First-principles data

| Crystal | Space group | Case | Method | Remark | Result |
|---|---|---|---|---|---|
| zinc-blende GaAs | F-43m | Cu on Ga's site next to N on As's site, in its lowest form at each charge | HSE | - | trace of the relaxation volume tensor for q = -2, E_F at the VBM -32.8 Å^3; trace of the relaxation volume tensor for q = -2, E_F at the CBM -70.6 Å^3; sensitivity of the defect formation energy to biaxial tensile strain in the (001) plane, charge state -2, electron chemical potential at the VBM 170 meV/%; rate of change of the formation energy with uniaxial-stress tensile strain along [110], q = -2, Fermi energy at the valence band edge, lowest value over orientations 74 meV/%; upper limit over orientations of the formation energy vs. tensile strain slope, uniaxial stress along [110], charge -2, Fermi energy at the valence band edge 92 meV/% |
| bare RuAl(110) | - | ordered monolayer of the carboxylic acid C3H6O2 (R-COOH → RCOO* + ½ H2, R = ethyl) | optB88-vdW on rev-vdW-DF2 geometries | not checked against measurements; r2SCAN+rVV10's magnetism here may be an artefact; a small difference, which magnifies errors | energy change per molecule added on taking the packing density from 3.19 to 3.99 per nm² (negative if energy is released) -1.5 eV; energy change per molecule added on taking the packing density from 3.99 to 5.32 per nm² (negative if energy is released) -2.1 eV |
| carbon | Fd-3m | C-site Ge impurity at the 90-degree Shockley partial dislocation, Burgers vector 1/6⟨112⟩, line along ⟨110⟩, glide plane (111), core structure: glide set, with the double-period reconstruction, one defect per 10.1 Å of line | HSE06 on r²SCAN geometries | the same calculation in r2SCAN missed its lab check in Si | defect–dislocation interaction energy, attraction counted as positive, Fermi energy 0.01 eV above the valence band edge 3.23 eV; defect–dislocation interaction energy, attraction counted as positive, Fermi energy 4.81 eV above the valence band edge 3.91 eV |
| α-cristobalite SiO2(101) with 4.9 single silanols per nm² | - | C atom (bonded to 3 H and Ga; one of 2 alike) of intact adsorbed GaMe2Cl, coverage 0.61 per nm² | HSE06 ΔSCF on r²SCAN+rVV10 geometries | its lab check passed, but had no case like this | C 1s core ionization energy (relative to the vacuum level of the surface with no adsorbate, calibrated using one experimental peak) 289.34 eV |
| formation of OH* and H* from H₂O* on the Mo(110) slab with EtCp preadsorbed at a surface density of 2.3 nm⁻² | - | surface cell area 1.75 nm² | harmonic transition-state theory on optB88-vdW//rev-vdW-DF2 | the same calculation in rev-vdW-DF2 missed its lab check on clean surfaces' barriers | decadic logarithm of the forward rate coefficient in s⁻¹ at 200 °C 11.7; decadic logarithm of the forward rate coefficient in s⁻¹ at 300 °C 11.9; decadic logarithm of the forward rate coefficient in s⁻¹ at 400 °C 12.1; log10 of the backward rate constant in site⁻¹ s⁻¹ at 300 °C and unit coverages -2.1 |
| reaction Al(N(CH3)2)3* → Al(N(CH3)2)2* + N(CH3)2* on Al/Ni-terminated NiAl(110) precovered with 3.0 (Cp) per nm² | - | surface cell area 1.64 nm² | rev-vdW-DF2 | this method missed its lab check on clean surfaces' barriers; the layer rearranges into a higher form than its reference, and a lower one may exist; it binds differently on the clean surface | E_TS(covered) − E_TS(clean), both relative to the gas phase 2.20 eV |
| initially bare monoclinic HfO2(-111), then modified (O replaced by 2 Br: 0.8 per nm²) | - | recoil ejection of HfBr2 from the surface, kick along the outward normal to the group HfBr2 as a whole with ligands that it shared with its neighbours, which has 5 Hf-O and 3 Br-Hf bonds to the surface and whose Hf lies 1.98 Å below the highest atom, 1.31 nm² cell at 0 K | PBEsol on r²SCAN geometries | not checked against measurements | unrelaxed removal energy of neutral HfBr₂ (all atoms fixed) 19.12 eV |
| the reaction Co(CH2CHCH2)(CO)3* → Co(CH2CHCH)(CO)3* + H* on Si-terminated CoSi2(111) precovered with 8.1 Cl per nm² | - | 1.49 nm² cell | harmonic transition-state theory on RPBE//rev-vdW-DF2 | the surface itself rearranges; the barrier may be too high, as the path starts above the reactants' lowest state; the layer rearranges into a higher form than its reference, and a lower one may exist; may be too fast, as any rise to the separated fragments isn't counted; the reactant is unbound in this method, so this means little | decadic logarithm of the forward rate coefficient in s⁻¹ at 200 °C -21.0; decadic logarithm of the forward rate coefficient in s⁻¹ at 300 °C -15.2; decadic logarithm of the forward rate coefficient in s⁻¹ at 400 °C -11.1 |
| Si dangling bond with N, N, O back bonds plus an extra OH, near the interface of Si₂N₂O and Si(001) | - | 3.4 angstroms inside the Si₂N₂O (amorphous) from interface 2 | r²SCAN | one site in one model; the site was built around H, so may be tight; a lower structure may be missing; the passivant also bonds to other atoms; not checked against measurements | E_B vs. free OH radical, positive if bound, constant charge 0 4.80 eV; E_bind (> 0 for bound) with respect to free OH•, E_F at VBM(Si) 3.45 eV; E_b relative to an isolated OH radical (positive if bound), E_F at midgap of Si 3.83 eV; ΔE_b (positive if bound) vs. free •OH, E_F = E_c of Si 4.21 eV |
| amorphous In-Ga oxide (In:Ga = 1:2) | - | O atom (of a hydroxyl; neighbours Ga at 2.09 Å (which has 5 O), In at 2.23 Å (5 O), In at 2.35 Å (6 O); H at 1.007 Å; 1.01 Å from the defect) at interstitial H (charge +1; as a hydroxyl; nearest metals Ga at 2.3 Å, In at 2.4 Å, In at 2.6 Å, Ga at 2.7 Å and In at 2.9 Å), 1 eV broadening, energy scale calibrated to ZnO's measured peak | r²SCAN with a full core hole | such values missed their lab check; a learned potential made the glass | O K-edge absorption onset at a cross section of 0.25 Mb 533.10 eV; spectral centroid E_c of the oxygen K-edge absorption in the range 528 to 548 eV 539.57 eV; position of the 1st of 3 absorption peaks at the O K edge 534.3 eV; O K-edge NEXAFS peak energy (2nd peak out of 3) 536.5 eV; O K-edge absorption peak energy (3rd of 3 peaks) 540.1 eV |
| Ge dangling-bond defect of the Ge_2O≡Ge type near the interface of Al₂O₃ on Ge(001) | - | 0.3 Å into the Ge from interface 2, the lower (001) face of Ge against Al2O3, total charge 0, reaction: Ge-H → H in one of that atom's back bonds | RPBE + transition-state theory with a kT/h prefactor | one path at one site in one model; not checked against measurements | decadic logarithm of the forward rate constant in 1/s, corrected for zero-point energy, at 125 °C 4.5; decadic logarithm of the forward rate constant in 1/s, corrected for zero-point energy, at 400 °C 8.2 |
| amorphous Si2N2O with 1.7 NH2, 3.4 OH and 3.4 NH per nm² | - | etch step (*NH)2(*O)SiF + HF(g) → (*NH)2SiF2 + *OH (HF breaking the Si-O back bond), at the Si that starts bonded to F at 1.59, O at 1.64, N at 1.69 and N at 1.71 Å, whose 1.64 Å bond breaks, 1.18 nm² cell | r²SCAN+rVV10 | this method missed its lab check on barriers; a higher saddle may lie on the way; its edge-sharing tetrahedra may be unusually reactive; one patch of a glass that a learned potential made; one site of one small amorphous model; the surface is metastable, as it has a lower form | activation energy from the adsorbed state 1.84 eV |
| amorphous In-Zn oxide (In:Zn = 2:1) | - | O atom (bonded to 4 In; 3.45 Å from the defect) at interstitial H (charge -1; as a hydroxyl; nearest metals Zn at 2.5 Å, In at 2.6 Å, In at 2.6 Å, Zn at 2.7 Å and In at 2.9 Å) | r²SCAN | not checked against measurements; a learned potential made the glass; it may ionize in a larger cell; metals trap two of the electrons, and in HSE06 such forms are almost never as stable as charge +1; includes a lasting rearrangement of the glass; without the cell's charged background, about 0.2 eV higher per unit of positive charge; with the core hole its sign may differ | ΔE_B(O 1s, initial state) with respect to the pristine-film O average 0.19 eV; ΔE_B(O 1s, initial state) with respect to the same site in the defect-free cell 0.46 eV |
| reaction Ti(CH3)2Cp2* → Ti(CH3)Cp2* + CH3* on Si-terminated C54-TiSi2(111) precovered with 7.7 CH3 per nm² | - | surface cell area 1.82 nm² | optB88-vdW//rev-vdW-DF2 | the same calculation in rev-vdW-DF2 missed its lab check on clean surfaces' barriers; the surface itself rearranges | activation energy (E_a) relative to the adsorbed reactant state 1.19 eV; transition-state energy referenced to the vapor-phase reactant 0.38 eV; E_TS(covered) − E_TS(clean), both relative to the gas phase 1.00 eV |
| AlIr | Pm-3m | tungsten incorporated on the aluminum sublattice | PBEsol on r²SCAN geometries | not checked against measurements; may not be converged with the cell's size | solution energy of W relative to bulk W and bulk Al 4.06 eV |
| gallium zinc oxide (amorphous, 1 Ga per 2 Zn) | - | O atom (bonded to 1 Ga and 2 Zn; 2.96 Å from the defect) at interstitial H (charge -1; as a hydroxyl; nearest metals Zn at 2.5 Å, Zn at 2.6 Å, Ga at 2.7 Å, Zn at 2.7 Å and Ga at 2.7 Å) | LAK on r²SCAN geometries | such values missed their lab check; a learned potential made the glass; metals trap two of the electrons, and in HSE06 such forms are almost never as stable as charge +1; includes a lasting rearrangement of the glass | nuclear quadrupole coupling constant C_Q of ¹⁷O -3.56 MHz |
| MeOH adsorbed on AlN(0001), with three F for every four top Al atoms | - | coverage 1.00 per nm², intact | r²SCAN+rVV10 | the slab has an unscreened polarization field; a bond of the surface opens | deformation energy of the surface 0.44 eV; distortion energy of the adsorbate, E_dist,ads 0.10 eV; interaction energy of the deformed adsorbate and surface -3.04 eV; ΔE_c,nl on adsorption (nonlocal dispersion term) -0.18 eV; zero-point vibrational energy difference upon adsorption 0.10 eV; harmonic wavenumber of the highest-frequency adsorbate mode 3242 1/cm |
| second transition state in the aqueous cleavage of the Ge-Ge bond of Ge(GeH3)2(OH)-GeH3 (a cluster model of germanium) by HF with H3O⁺ | - | 3 further explicit waters, etchant at 1 mol/L, its parts already together, associative path; at this point: Ge-Ge breaks | B3LYP-D4/C-PCM | - | Ge-Ge bond distance (bond to the leaving group) 3.402 Å; imag. freq. (abs. value) 33 1/cm |
| argutite (germania) | - | complex formed by fluorine incorporated on the oxygen sublattice and arsenic incorporated on the germanium sublattice, charge +1, spin 1/2, about Cs symmetry, nucleus: O with 1 As at 1.78 Å and 2 Ge at 1.93 to 1.95 Å, 1.78 Å from the atom with the most spin | HSE | this charge is never the stable one | isotropic hyperfine parameter a for ¹⁷O -22.6 MHz; anisotropic ¹⁷O hyperfine coupling constant b (A∥ = a + 2b) -5.52 MHz; nuclear quadrupole coupling constant of ¹⁷O 8.48 MHz; EFG asymmetry (V_xx − V_yy)/V_zz 0.49; spin density integrated over the atom's Voronoi cell 0.028 electrons; s-projected spin magnetization within the atom's PAW sphere 0.003 electrons |
| amorphous 5:1:6 indium-gallium-zinc oxide | - | O atom (bonded to 2 In, 1 Ga and 1 Zn; 3.08 Å from the defect) at an O vacancy holding one H (charge +1; as H on metal; the missing O was bonded to 2 In and 1 Ga; nearest metals Ga at 1.8 Å, In at 2.5 Å, In at 2.5 Å, Zn at 3.2 Å and In at 3.6 Å) | r²SCAN | such values missed their lab check; a learned potential made the glass | nuclear quadrupole coupling constant C_Q of ¹⁷O 3.42 MHz; electric-field-gradient (EFG) asymmetry η 0.43 |
| amorphous 3:2:1 indium-gallium-zinc oxide | - | Ga atom (bonded to 4 O; 3.14 Å from the defect) at an O vacancy (charge 0; the missing O was bonded to 1 In and 2 Ga; nearest metals In at 1.7 Å, Ga at 1.8 Å, Ga at 2.6 Å, Ga at 3.1 Å and In at 3.8 Å) | HSE06 on r²SCAN geometries | such values missed their lab check; a learned potential made the glass | ⁷¹Ga quadrupolar coupling constant C_Q 17.7 MHz |
| indium zinc oxide (amorphous, 1 In per 2 Zn) | - | O atom (bonded to 1 In and 3 Zn; 2.96 Å from the defect) at an O vacancy with one H 2.6 Å away (charge -1; as H on metal; the missing O was bonded to 2 In and 1 Zn; the metals nearest to the vacant site are Zn at 1.7 Å, In at 1.7 Å, In at 1.9 Å, In at 3.2 Å and Zn at 3.7 Å) | LAK on r²SCAN geometries | such values missed their lab check; a learned potential made the glass; metals trap two of the electrons, and in HSE06 such forms are almost never as stable as charge +1 | nuclear quadrupole coupling constant C_Q of ¹⁷O -2.58 MHz |
| niobium disilicide | P6₂22 | suspended (0001)-oriented film, 1.32 nm in thickness,, number of atomic layers: 6, T: 300 K, transport axis: [10-10] | r²SCAN | not checked against measurements | Sharvin conductance per unit width with E_F shifted by -0.2 eV 8.01 G₀/nm; Sharvin conductance per unit width with E_F shifted by -0.1 eV 8.47 G₀/nm; Sharvin conductance per unit width with E_F shifted by +0.1 eV 7.25 G₀/nm; Sharvin conductance per unit width with E_F shifted by +0.2 eV 7.27 G₀/nm |
| protolytic elimination of H₂ from GeH₂(OCH₃)₂ + CH₃OH to form GeH(OCH₃)₃ in the gas phase | - | - | ωB97M-V//ωB97X-D3(BJ) | this method missed its lab check on activation energies | Δ‡H at 298 K (singlet PES, referenced to separated reactants) 135.8 kJ mol⁻¹ |